At the r2SCAN+rVV10 level, C$_4$H$_{10}$I$_3$NZr in P-1 shows a m*$_{DOS}$ (electrons) of 5.9 m_e, an effective conduction band density of states (300 K) of 3.6e+20 cm⁻³, a gap to the next-higher conduction band of 0.10 eV, a m$_h$ of 2.5 m_e, a hole DOS effective mass of 3.5 m_e and an effective density of states for holes at T = 300 K of 1.7e+20 cm⁻³. According to r2SCAN, CaCu$_2$S$_2$ in P-3m1 has an in-plane (ab) hole effective mass of 0.69 m_e and a m*$_h$,∥c of 1.4 m_e. According to r2SCAN, Ba$_2$Pd$_3$Si$_5$ in Ibam has an electric field gradient V$_{zz}$ at Ba of -2.89 ×10²¹ V/m², a barium electric field gradient (EFG) asymmetry parameter of 0.61, an absolute value of eQV_zz/h at the barium nucleus of 16.5 MHz and a highest-frequency Ba NQR line of 8.73 MHz. At the r2SCAN level, Sr$_2$PdPt$_4$As$_3$ in P-4m2 shows an average atomic basin volume of strontium from Bader analysis of 17.6 Å3, an average atomic basin volume of palladium from Bader analysis of 18.4 Å3, an average atomic basin volume of platinum from Bader analysis of 22.6 Å3 and an average atomic basin volume of arsenic from Bader analysis of 18.2 Å3. At the r2SCAN+rVV10 level, Ba2AgSb in Amm2 shows an interband imaginary permittivity ε″ at 3 eV of 9.2 and an interband imaginary permittivity ε″ at 5 eV of 6.1. According to r2SCAN, La$_2$Ga$_2$Al in P4/mbm has an absolute value of eQV_zz/h at the gallium nucleus of 28.9 MHz, a highest-frequency Ga NQR line of 15.5 MHz, an electric field gradient V$_{zz}$ at Al of -0.97 ×10²¹ V/m², an aluminum electric field gradient (EFG) asymmetry parameter of 0.00, an absolute value of eQV_zz/h at the aluminum nucleus of 3.44 MHz and a highest-frequency Al NQR line of 1.03 MHz. At the r2SCAN shifted to the HSE06 gap level, Cs$_2$KMn(CN)$_6$ in P2$_1$/c shows a calculated absorption threshold measured from the band-gap energy of 0.04 eV, a direct absorption onset at α = 10 μm⁻¹ of 5.30 eV, an absorption coefficient at 589 nm from direct transitions of 0.00 per μm and an ideal solar cell efficiency for a 0.5 μm thick absorber with direct absorption only of 1.6 %. According to HSE06, BaU2O7 in I41/amd has a calculated energy gap of 4.0 eV. At the r2SCAN+rVV10 level, 1T'-WTe$_2$ in P2$_1$/m shows a bulk modulus K of 42 GPa. According to r2SCAN+rVV10, TlYCdCl$_6$ in P-31c has an average electron effective mass of 0.81 m_e. According to r2SCAN, recoil-free γ-ray resonance absorption by neptunium-237 in trigonal calcium cobalt neptunium oxide CaCoNpO6 in P-31c has an isomer shift at Np nuclei (NpAl$_2$ standard) of -81 mm/s. At the r2SCAN shifted to the HSE06 gap level, Rb$_3$LiZn$_2$F$_8$ in P-3m1 shows an ordinary index n$_o$ at 589 nm (E ⊥ c) of 1.44 and a refractive index along the c axis at 589 nm of 1.45. According to r2SCAN, Ti4PdAl5 in P4/mmm has an intraband plasma frequency of 3.24 eV, a Fermi velocity v$_F$ (rms) of 3.15 ×10⁵ m/s, an electrical resistivity times electron MFP of 16.2 ×10⁻¹⁶ Ω m², a minimum plasma frequency of 2.48 eV, an ω$_p$,max of 3.56 eV and a resistivity scaling figure of merit ρλ for the best axis of 13.7 ×10⁻¹⁶ Ω m². At the r2SCAN level, LaRhP2 in R-3m shows a CIE 1976 lightness of 74, an a* of 2, a yellowness (b*) of 1 and a C* of 2. At the r2SCAN+rVV10 shifted to the HSE06 gap level, KYSiSe$_4$ in P2$_1$ shows a RI at 589 nm (close to the ab-plane normal) of 2.36, a refractive index along the b axis at 589 nm of 2.44 and a 589 nm refractive index along an indicatrix axis inclined at 3° to a of 2.50. At the r2SCAN level, Ba2PtAu3Sn4 in P-4m2 shows an interband imaginary permittivity ε″ at 3 eV of 9.2 and an interband imaginary permittivity ε″ at 5 eV of 6.4. According to r2SCAN, Mo$_2$NiB$_2$ in Immm has an abs. cross section per particle volume (small sphere in water, 400–700 nm) of 10 μm²/μm³ and an abs. cross section per particle volume (small sphere in water, 700–1350 nm) of 4.1 μm²/μm³. At the r2SCAN+rVV10 level, K$_2$Hg$_2$Bi in Immm shows an average volume per atom of 33 Å3/atom. At the r2SCAN+rVV10 level, TlAsI$_4$ in C2/c shows an average atomic basin volume of thallium from Bader analysis of 34.1 Å3, an average atomic basin volume of arsenic from Bader analysis of 18.6 Å3 and an average atomic basin volume of iodine from Bader analysis of 46.0 Å3. At the HSE06 level, CsAgMnSe$_2$ in I-4m2 shows a calculated E$_g$ (direct) of 2.49 eV. At the HSE06 level, AgSbF$_6$ in Fm-3m shows a calculated energy gap of 3.6 eV. According to r2SCAN, NiPt$_2$Se$_4$ in Fd-3m has a net magnetization of 0.0 μB per atom. According to r2SCAN, RbYW2O8 in C2/c has an average volume per atom of 13 Å3/atom. According to r2SCAN, BaCaF$_5$ in Pmmm has a formation energy per atom of -3.6 eV per atom. At the r2SCAN + SOC level, wurtz-kesterite Li$_2$ZnSnS$_4$ shows a Δ$_{SO}$ of 0.071 eV, a valence-band spin splitting Δ$_v$ of 0.00 meV and a SOC-induced conduction-band spin splitting of 0.00 meV. At the r2SCAN level, Mn3Co5 in Cmmm shows an average partial charge on manganese by Bader partitioning of 0.45 e and an average partial charge on cobalt by Bader partitioning of -0.27 e. At the r2SCAN level, CrFe$_2$Rh in Pmm2 shows an average partial charge on chromium by Bader partitioning of 0.69 e, an average partial charge on iron by Bader partitioning of 0.10 e and an average partial charge on rhodium by Bader partitioning of -0.89 e. At the r2SCAN level, Ir$_2$NbGa in P4/mmm shows a reflectance (λ = 450 nm) of 57 %, a reflectance (λ = 550 nm) of 53 %, a reflectance (λ = 633 nm) of 49 % and a reflectance (λ = 650 nm) of 49 %. At the r2SCAN level, Bi$_2$Ga$_4$O$_9$ in Pbam shows a VB1–VB2 splitting of 0.00 eV. At the r2SCAN level, PtCu$_6$Au in P4/mmm shows a shortest Cu–Cu distance of 2.60 Å, a NN Pt–Cu separation of 2.60 Å and a NN Cu–Au separation of 2.63 Å. At the r2SCAN level, CoNi$_2$ in P2$_1$/m shows a formation energy per atom of 0.0 eV per atom. According to r2SCAN, Sc$_6$FeGa$_2$ in P-62m has a CIE 1976 lightness of 72, an a* of 4, a yellowness (b*) of 1 and a C* of 4.